{"formula": "orthorhombic HfLa₂Se₅", "sg": "Pnma, No. 62", "case": "neutral missing Se atom", "xc": "r2SCAN+rVV10", "change of the net moment by a vacancy [μB]": 0.00}
{"formula": "cubic In₃SeS₃", "sg": "I4̄3m, No. 217", "case": "neutral missing In atom", "xc": "r²SCAN", "change of the net moment by a vacancy [μB]": 0.00}